Calculated properties

At the r²SCAN level, SnInPd4Mg2 in R-3m, #166 shows a bulk modulus of 124 GPa.
According to r²SCAN, RuMo3TaTi2 in Pnma, #62 has a bulk modulus of 220 GPa.
According to vdW-DF-cx, Sr8K2Te9 in P2/m, #10 has a density of 4.28 g/cm³ and an energy above competing phases of 58 meV/atom.
At the r²SCAN level, ordered Mg0.2Zn0.8Co2Si in I4/m, #87 shows a magnetic moment of 0.00 μB/atom.
At the r²SCAN level, GdTe (gadolinium monotelluride) in Fm-3m, #225 shows a largest atomic moment of 7.15 μB, a magnetisation of 0.00 T, a size of the spin polarisation at Fermi level of 0.00 % and a lead of parallel spins over the best other order of -55.1 meV per magnetic atom.
According to r²SCAN, the (001) surface plane of Ti2ScN2 in Immm, #71 has a surface energy of 2.06 J/m2.
According to r²SCAN, the (112) surface plane of Mo7TaGe4Si12 in P4/mmm, #123 has a surface energy of 2.17 J/m2.
According to r²SCAN, Cu2Pb5SrS7 in P1, #1 has a volume of 24.5 Å³/atom.
According to r²SCAN, SrAcMgAsO6 in P42/mmc has a magnetic moment of 0.00 μB/atom.
According to r²SCAN+rVV10, Ga7P7H3Cl3 in Pmn21 has a shear modulus of 16 GPa and a Young's modulus of 43 GPa.
According to r²SCAN, MoPt15S16 in C2/m, #12 has a formation energy of -0.45 eV/atom.
According to r²SCAN, ordered Rb0.5K0.5AlTaO3F3 in Cm, #8 has a formation energy of -3.36 eV/atom.
According to HSEsol, SbB3O6 in C2, #5 has a computed least direct gap of 5.79 eV, a computed band gap with spin-orbit coupling of 5.28 eV, a density of 3.82 g/cm³ and an energy above competing phases of -11 meV/atom.
According to r²SCAN+rVV10, InRa2Sb2F in P-4m2, #115 has a formation energy of -1.60 eV/atom.
At the the study of a defect (r²SCAN+rVV10, against HSE06's band edges) level, Te incorporated on the I sublattice (Te_{I}) in ZnI2 (zinc iodide) in P-3m1, #164 shows a defect's formation energy in mid-gap, under the growth that favours it of 1.23 eV.
At the r²SCAN level, the (130) surface plane of ZnMg2N2 in Ibam, #72 shows a surface energy of 1.28 J/m2.
According to HSE, Gd2Ti2O7 in Fd-3m has a computed band gap of 4.42 eV. Experiment gives it a band gap of 3.5 eV (cubic pyrochlore).
At the r²SCAN+rVV10 level, SnYBaP3 in Pnma, #62 shows a formation energy of -1.04 eV/atom.
At the r²SCAN+rVV10 level, Cu2WTe4 in I-42m shows a bulk modulus of 26 GPa.
According to HSE, NaB5C in P4mm, #99 has a computed band gap of 1.92 eV.
According to r²SCAN, Sc2Fe3Co in Cmcm has a bulk modulus of 126 GPa.
According to r²SCAN, the (0001) surface of FeNi15Ga2Sb2 in R-3m has a surface energy of 1.49 J/m2.
According to HSE, TaZnLaSrO6 in Pc, #7 has a computed least direct gap of 5.67 eV, a computed band gap with spin-orbit coupling of 5.61 eV, a density of 7.35 g/cm³ and an energy above competing phases of 10 meV/atom.
According to r²SCAN, the (10-1) surface plane of Co4SiP3 in Pm, #6 (remark: on the P side of (10−1), nearest to Co) has a barrier to splitting gaseous H2 in r2SCAN of 0.08 eV.
According to the study of doping limits (r²SCAN, against HSE06's band edges), orthorhombic Ca2Si in Pnma has a p-type doping limit above the valence-band top of -0.32 eV and a n-type doping limit below the conduction-band bottom of -0.69 eV.
According to r²SCAN+rVV10, the (010) surface of alpha-GaO(OH) in Pnma has a semilocal ionisation energy of 7.92 eV and a semilocal electron affinity of 3.44 eV.
According to r²SCAN+rVV10, FeZr4Ru3Te4 in I-42m has a volume of 20.0 Å³/atom.
At the r²SCAN level, AlOs4Si3 in Im-3m, #229 shows a volume of 12.8 Å³/atom.
At the r²SCAN level, SnInBr3 in Pnma, #62 shows a magnetic moment of 0.00 μB/atom.
According to DD-RSH-CAM with spin-orbit coupling, In2ZnSiN4 in Pmn21, #31 has a computed excess of the least direct gap over the band gap by DD-RSH-CAM of 0.15 eV.
According to r²SCANh, ZrGa6CdCu16B8S32 in I-4, #82 has a formation energy of -0.62 eV/atom.
According to r²SCAN, Th2Ag3NaO6 in C2/m, #12 has a volume of 18.4 Å³/atom.